{"compound": "polar orthorhombic (Pca21) HfO2 with Y on 6.25% of the cation sites and compensating vacancies on 1.56% of the O sites, with the dopants filling adjacent cation planes in turn, normal to the polar phase's c axis", "system": "stress-free, Hf30Y2O63 cell, single domain, axis 1 the long one and 3 along the polarization as counted from fluorite", "method": "r²SCAN+rVV10", "remark": "not checked against measurements", "elastic constant C44 [GPa]": 91, "elastic constant C55 [GPa]": 89, "elastic constant C66 [GPa]": 128}
{"compound": "La-doped polar orthorhombic Hf0.5Zr0.5O2 (Pca2₁) with La on 6.25% of cation sites and charge-compensating vacancies on 1.56% of O sites", "system": "film orientation (001), biaxial strain +3%, alloy model: one Hf15Zr15La2O63 SQS, domain state: single, tensor axes: 1 = long axis, 3 = P direction from the fluorite reference", "method": "r²SCAN+rVV10", "remark": "not checked against measurements", "elastic constant C44 [GPa]": 75, "elastic constant C55 [GPa]": 37, "elastic constant C66 [GPa]": 74}
{"compound": "polar orthorhombic (Pca21) HfO2 with Sc on 6.25% of the cation sites and compensating vacancies on 1.56% of the O sites", "system": "(001) film at +2% biaxial strain, one quasi-random Hf30Sc2O63 cell, single domain, axis 1 the long one and 3 along the polarization as counted from fluorite", "method": "r2SCAN", "remark": "not checked against measurements", "elastic constant C44 [GPa]": 84, "elastic constant C55 [GPa]": 62, "elastic constant C66 [GPa]": 100}
{"compound": "HfO2 in the polar orthorhombic Pca2_1 structure with Y replacing 6.25% and Si replacing 3.12% of the cations, charge-balanced by vacancies on 1.56% of the O sites", "system": "at zero stress, single quasirandom Hf29Y2SiO63 supercell without domain walls, tensor axes: 1 long axis, 3 along P (P = 0 in fluorite)", "method": "r²SCAN+rVV10", "remark": "not checked against measurements", "elastic constant C44 [GPa]": 80, "elastic constant C55 [GPa]": 77, "elastic constant C66 [GPa]": 117}
{"compound": "Hf0.5Zr0.5O2 in the polar orthorhombic Pca2_1 structure with La replacing 6.25% and Si replacing 3.12% of the cations, charge-balanced by vacancies on 1.56% of the O sites", "system": "at zero stress, single quasirandom Zr15Hf14La2SiO63 supercell without domain walls, tensor axes: 1 long axis, 3 along P (P = 0 in fluorite)", "method": "r²SCAN+rVV10", "remark": "not checked against measurements", "elastic constant C44 [GPa]": 80, "elastic constant C55 [GPa]": 70, "elastic constant C66 [GPa]": 105}
{"compound": "polar o-phase of ZrO2 (Pca2₁)", "system": "(001) film, -3% biaxial strain, single domain, axis 1 = long axis, axis 3 ∥ P (fluorite reference)", "method": "PBEsol", "remark": "not checked against measurements", "elastic constant C44 [GPa]": 86, "elastic constant C55 [GPa]": 101, "elastic constant C66 [GPa]": 149}
{"compound": "ZrO2 (Pca2₁) doped with Ti at 6.25% of the cation sublattice", "system": "film orientation (001), biaxial strain -2%, alloy model: one Zr30Ti2O64 SQS, domain state: single, tensor axes: 1 = long axis, 3 = P direction from the fluorite reference", "method": "LDA", "remark": "not checked against measurements", "elastic constant C44 [GPa]": 87, "elastic constant C55 [GPa]": 101, "elastic constant C66 [GPa]": 147}
{"compound": "polar orthorhombic (Pca21) Hf0.5Zr0.5O2 with Lu on 6.25% of the cation sites and compensating vacancies on 1.56% of the O sites", "system": "(001) film at -2% biaxial strain, one quasi-random Hf15Zr15Lu2O63 cell, single domain, axis 1 the long one and 3 along the polarization as counted from fluorite", "method": "r²SCAN+rVV10", "remark": "not checked against measurements", "elastic constant C44 [GPa]": 90, "elastic constant C55 [GPa]": 94, "elastic constant C66 [GPa]": 136}
{"compound": "polar orthorhombic (Pca21) ZrO2 with La on 6.25% of the cation sites and Ta on 6.25% of the cation sites", "system": "(001) film at 0% biaxial strain, one quasi-random Zr28La2Ta2O64 cell, single domain, axis 1 the long one and 3 along the polarization as counted from fluorite", "method": "PBEsol", "remark": "not checked against measurements", "elastic constant C44 [GPa]": 77, "elastic constant C55 [GPa]": 75, "elastic constant C66 [GPa]": 110}
{"compound": "polar orthorhombic (Pca21) ZrO2 with Sr on 3.12% of the cation sites and compensating vacancies on 1.56% of the O sites", "system": "(111) film at 0% biaxial strain, one quasi-random Zr31SrO63 cell, single domain, axis 1 the long one and 3 along the polarization as counted from fluorite", "method": "r²SCAN+rVV10", "remark": "not checked against measurements", "elastic constant C44 [GPa]": 84, "elastic constant C55 [GPa]": 81, "elastic constant C66 [GPa]": 113}
{"compound": "polar Pca2₁ phase of ZrO2 with 3.12 cat.% Sc and 3.12 cat.% Nb", "system": "at zero stress, single quasirandom Zr30ScNbO64 supercell without domain walls, tensor axes: 1 long axis, 3 along P (P = 0 in fluorite)", "method": "r2SCAN", "remark": "not checked against measurements", "elastic constant C44 [GPa]": 85, "elastic constant C55 [GPa]": 82, "elastic constant C66 [GPa]": 120}
{"compound": "polar orthorhombic (Pca21) Hf0.5Zr0.5O2 with Ge on 6.25% of the cation sites", "system": "(001) film at -3% biaxial strain, one quasi-random Hf15Zr15Ge2O64 cell, single domain, axis 1 the long one and 3 along the polarization as counted from fluorite", "method": "r²SCAN+rVV10", "remark": "not checked against measurements", "elastic constant C44 [GPa]": 98, "elastic constant C55 [GPa]": 103, "elastic constant C66 [GPa]": 147}